First-principles data

reaction Ru(tmm)(CO)3* → Ru(tmm)(CO)2* + CO* on Ru(10-15) precovered with 11.8 H per nm², 1.69 nm² cell, tmm: trimethylenemethane by rev-vdW-DF2 (remark: this method missed its lab check on clean surfaces' barriers; the clean surface's value is doubtful) -> energy of the transition state less that on the clean surface, both relative to the gas 1.18 eV